First-principles data

2H-AlN, Sc_Al–C_N complex, charge-state-specific ground-state geometry
functional: r2SCAN
remark: the pair may not be bound; not checked against measurements
transition level above valence band (0/-1): 1.69 eV
pressure coefficient of the transition level's height above the valence band (0/-1): 4 meV/GPa
pressure coefficient of the transition level's depth below the conduction band (0/-1): 38 meV/GPa

monoclinic ZrO2, H_i–Sc_Zr complex, charge +1, spin 1/2, about C1 symmetry, nucleus: Zr with 7 O at 2.02 to 2.29 Å, 2.18 Å from the atom with the most spin
functional: r²SCAN on HSE06 geometries
remark: a lower, rearranged state exists
quadrupole coupling eQVzz/h of ⁹¹Zr: 21.7 MHz
net spin on the atom (in its Voronoi cell): -0.015 electrons

clean monoclinic HfO2(-111) slab, I atom (in I3Ti; bonded to Ti) of reacted TiI4 (split into I3Ti (on Hf and O) and I (on Hf)), 0.76 nm⁻² coverage
functional: PBEsol ΔSCF on r²SCAN+rVV10 geometries
remark: its lab check passed, but had no case like this; other products may be lower
core-level I 3d5/2 binding energy (from the vacuum level of the adsorbate-free surface, calibrated to one measured line): 624.20 eV

Ti occupying an interfacial Si site in the coincidence-matched Si-terminated CoSi2(111)/Ru(0001) heterostructure, energetically most stable site, one solute per 0.86 nm², matched 7:13 in surface cells, 5.2° rotated, Ru at 2% and 2% strain
functional: r2SCAN
remark: an idealized interface, with no sites tried inside the Ru
shortest Ti-Co distance from the solute: 2.34 Å
shortest Ti-Si distance from the solute: 2.63 Å
Bader charge of the Ti solute: 1.43 e
Voronoi volume of the Ti solute: 14.4 Å³

α-GaN, Mn_Ga–Ge_Ga complex, charge 0, spin 5/2, about C1 symmetry, nucleus: Ga with 4 N at 1.89 to 2.01 Å, 3.18 Å from the atom with the most spin
functional: HSE06
remark: the isotropic part lacks core polarization
isotropic ⁶⁹Ga hyperfine coupling a: 9.54 MHz
axial ⁶⁹Ga hyperfine coupling b (A∥ = a + 2b): 0.57 MHz

gaseous CH2ClCH2Cl, name: 1,2-dichloroethane
functional: binary-encounter-Bethe (BEB) theory on G0W0 levels//ωB97X-D3(BJ)
remark: not checked against measurements
total electron-impact ionization cross section at 12 eV: 0.145 Å²
total electron-impact ionization cross section at 15 eV: 1.47 Å²
total electron-impact ionization cross section at 20 eV: 4.27 Å²
total electron-impact ionization cross section at 30 eV: 8.31 Å²
total electron-impact ionization cross section at 50 eV: 11.6 Å²
total electron-impact ionization cross section at 70 eV: 12.2 Å²

a single Mg adatom on Ta(110), unreacted with the surface
functional: PBEsol
remark: the same calculation in r2SCAN+rVV10 missed its lab check
binding energy against the free atom (positive if bound): 2.15 eV

aqueous conversion of [Fe(C3H2O4)(OH)(H2O)2]⁻ (trigonal bipyramidal, quintet, ligand bound by 2 carboxyl O) to [Fe(C3H2O4)(OH)(H2O)]⁻ (tetrahedral, quintet, ligand bound by 2 carboxyl O), balanced by liquid water; ligand, in any protonation state: malonate
functional: ωB97M-V/SMD//B3LYP-D4 with no outer waters
remark: not checked against measurements
standard Gibbs energy change at 25 °C: 10.3 kJ/mol

anatase TiO2:La (2 La replacing Ti, 1 O vacancy, 12-formula-unit cell), most stable configuration found, fully relaxed cell, P1 symmetry, ideal anatase axes with a ≤ b
functional: LDA
remark: the same calculation in r2SCAN+rVV10 missed its lab check; the anatase cell is probably only metastable; the anatase cell is partly reconstructed
soft-mode frequency along a: 122 cm-1
soft-mode share of the ionic permittivity along b: 0.10
soft-mode share of the ionic permittivity along c: 0.09

the reaction CH3OH* → CH3* + OH* on Ir(111) precovered with 1.9 (Cp) per nm², 1.61 nm² cell
functional: r²SCAN+rVV10//rev-vdW-DF2
remark: not checked against measurements; the layer has a lower arrangement that the search missed
reaction energy (each species adsorbed separately): -0.38 eV

one silicon atom on defect-free free-standing single-layer hexagonal BN
functional: RPBE-D3(0) on r²SCAN+rVV10 geometries
remark: r2SCAN+rVV10 missed the one such barrier measured; bonds of the sheet break open; partly strain, at r2SCAN+rVV10's lattice constant
energy relative to the free atom (at the transition state for passing through): 4.28 eV

InGaZnO4 in a low-density amorphous state at 4.75 g/cm³, O atom (bonded to 2 In and 1 Zn; 1.97 Å from the defect) at an O vacancy (charge +2; the missing O was bonded to 3 In and 1 Ga; nearest metals In at 2.0 Å, In at 2.2 Å, Ga at 2.4 Å, In at 2.8 Å and Zn at 3.6 Å)
functional: r2SCAN
remark: such values missed their lab check; a learned potential made the glass; includes a lasting rearrangement of the glass
quadrupole coupling C_Q of ¹⁷O: 4.65 MHz
field-gradient asymmetry η: 0.21

hexagonal Pd2Si [P-62m], Os_Pd, most stable of the symmetry-inequivalent sites
functional: r2SCAN
Bader charge of Os: -1.31 e
magnetic moment of Os: 0 μB
relaxation volume: 0.7 Å³
shortest Os-Si distance: 2.35 Å
shortest Os-Pd distance: 2.89 Å

(0001) Al0.25Ga0.75N capped with Al2O3, O atom (bonded to 4 Al at 1.89 to 2.03 Å; 2.3 Å from the defect's centre; 3.1 Å into the amorphous Al2O3 from the interface at the N face (000-1) of Al0.25Ga0.75N) at an O vacancy (charge +2; 1.7 Å into the amorphous Al2O3 from the interface at the N face (000-1) of Al0.25Ga0.75N) in a stack
functional: HSE06 ΔSCF
remark: atoms' shifts narrowly missed their lab check; one small model of the interface; the glass has partly ordered; includes a wider rearrangement of the stack
core-level O 1s binding-energy shift (relative to the mean line inside the amorphous Al2O3 without the defect): 2.47 eV

aqueous cleavage of the In-O bond of [In(OH)3-OSi(OH)3]⁻ (a cluster model of a silicate of In) by H2O2 (keeping its O-O bond), 3 additional explicit H₂O, etchant at 1 mol L⁻¹, path starting with binding of the new group at the metal center
functional: ωB97M-V/SMD//B3LYP-D4
remark: this method missed its lab check; the change with temperature is unreliable; the metal has fewer neighbors than in many solids, so may react far more easily than its film; the metal may hold too few waters; ωB97M-V's barriers on metals are below measured ones; forms with a further bridge, which can be much lower, were left out
Gibbs energy barrier at 80 °C (largest rise from the reactants or any minimum reached first): 41.1 kJ/mol
log10 of the Eyring rate per bond in s⁻¹ (80 °C, 1 mol/L of etchant): 6.8

O atom in an interstitial position near the boundary between orthorhombic HfO2(100) and amorphous SiO2, amorphous SiO2 layer, 1.2 Å away from interface 1, bonded to 2 oxygen when the charge is +2, and to 1 hafnium and 1 silicon when it is -2
functional: TASK
remark: one site in one model; one charge is only metastable; includes a wider rearrangement of the stack; the defect moves or rebonds away from this site; its depth differs with its charge; the same calculation in HSE06 missed its lab check
transition level above valence band of orthorhombic HfO2 (+2/+1): -0.19 eV

reaction CO* → C* + O* on Si-terminated tetragonal WSi2(112) precovered with 14.5 Si per nm², cell cross-section 1.24 nm^2
functional: harmonic transition-state theory on r²SCAN+rVV10//rev-vdW-DF2
remark: the same calculation in rev-vdW-DF2 missed its lab check on clean surfaces' barriers; the surface itself rearranges; the search may have missed a lower arrangement of the layer
log10 of the forward rate constant in s⁻¹ (200 °C): 9.3
log10 of the forward rate constant in s⁻¹ (300 °C): 9.9
log10 of the forward rate constant in s⁻¹ (400 °C): 10.4
log10 of the reaction probability per collision from the gas (300 °C): 0.0

Ge(100)-(2×1) surface with one OH and one H per dimer (all OH on the same side of the dimer row), etch step (*Ge)2(*GeH)Ge(OH) + H2O(g) + H2O(g) → (*Ge)2Ge(OH)2 + *GeH2 + H2O(g) (H2O breaking the Ge-Ge dimer bond, with a second H2O as the proton's relay), at the Ge coordinated before reaction to one O (1.80 Å) and three Ge (2.44, 2.45, 2.51 Å), the 2.51 Å bond breaking, 1.28 nm² cell
functional: RPBE//r²SCAN+rVV10
remark: r2SCAN+rVV10 missed its lab check on barriers; a higher saddle may lie on the way; the saddle covers only part of the step
activation barrier (from the adsorbed state): 1.56 eV
transition-state energy (relative to the separated reactants): 1.03 eV
reverse barrier (from the adsorbed products): 0.63 eV

H/Si0.5Ge0.5(100)-(2×1) with two H per dimer, one on each atom, N atom (in C4H13N2Si; bonded to 2 C and Si; one of 2 alike) of the adsorbed product of the step Si-H* + SiH(NMe2)3 → Si-SiH(NMe2)2* + HNMe2, 0.82 nm⁻² coverage
functional: HSE06 ΔSCF on r²SCAN+rVV10 geometries
remark: not checked against measurements; one random arrangement of the alloy; the product may have lower forms
core-level N 1s binding-energy shift (relative to N bonded to 2 C and Si in gaseous SiH(NMe2)3): -0.91 eV

ZrCp(NMe2)3 adsorbed on Si(100)-(2×1), with one F on each dimer atom, molecularly adsorbed at 0.85 per nm²
functional: r²SCAN+rVV10
remark: at best metastable, as a reacted form is lower in r2SCAN+rVV10
net Bader charge on the adsorbate: 0.12 e
vacuum level shift on adsorption: -1.61 eV

RhF6 on F/Rh(111) at an F precoverage of 9.9 atoms/nm², cell cross-section 1.01 nm^2
functional: r²SCAN+rVV10//rev-vdW-DF2
remark: the same calculation in rev-vdW-DF2 missed its lab check on clean surfaces; the energy of spin polarization is rev-vdW-DF2's; the slab's lower magnetic state isn't used; may be off by tenths of an eV, from the treatment of spin
change in adsorption energy from the clean surface (positive if weaker): 1.66 eV

breaking of the Si-Sn bond in a cluster model of SiGeSn, SiH2(OH)-SnH3, on reaction with HF2⁻ in the aqueous phase, extra explicit waters: 3, etchant: 1 M, mechanism: associative
functional: ωB97M-V/C-PCM//B3LYP-D4
remark: this method missed its lab check
Gibbs energy of the fifth transition state relative to the separated reactants (2 H transfers, 25 °C): 2.7 kJ/mol
Gibbs energy of the product complex relative to the separated reactants (25 °C): -87.3 kJ/mol

Ag_6 supported on β-Si3N4 (10-10) with 4.5 NH2 per nm² and 4.5 NH per nm², lowest-energy non-flat-lying structure
functional: r²SCAN+rVV10
remark: may include a change of the surface itself
shortest Ag-Ag distance within the cluster: 2.56 Å
shortest distance to a surface N atom: 2.30 Å
net Bader charge on the cluster: -0.16 e
net Hirshfeld spin moment on the cluster: 0.0 μB
adhesion energy against the free cluster frozen in this shape (positive if bound): 4.50 eV

tetragonal NbP [I41md], freestanding 0.66 nm (112) film, 6 atomic planes, different top and bottom terminations (top: Nb), ordered array of 3.4 N adatoms per nm² on the upper surface
functional: PBEsol on rescaled r²SCAN geometries
remark: functionals differ widely on its moments
largest atomic magnetic moment: 0.00 μB